First-principles data

| crystal | method | remark | result |
|---|---|---|---|
| 1L MoSi2N4 in contact with iridium ditelluride | r2SCAN+rVV10 | - | energy per unit area to separate the interface into unrelaxed slabs 0.286 J/m²; interfacial spacing 3.524 angstrom; contact work function 5.111 eV; vacuum level (VL) shift due to the added sheet -0.257 eV |
| ZrNi3/zinc oxide (000-1) stack | DFT-r2SCAN | - | interfacial energy γ -0.91 J/m² |
| interface between crystalline yttrium and a-HfO2, with 7 interfacial O atoms per nm² | DFT-r2SCAN | a learned potential made the glass | vacuum work function of the electrode cleaved from the insulator 3.247 eV; work per unit area to separate the interface without relaxation 3.955 J/m² |
| zinc telluride (110) (F-43m)/InGaAs2(100) (P-4m2) [zincblende (110)] heterointerface, coincidence cell 3 | r2SCAN+rVV10 with dielectric-dependent hybrid r2SCAN band edges | this method missed its lab check | valence band offset of the film with respect to the substrate -0.37 eV; conduction band offset of the film with respect to the substrate 1.34 eV |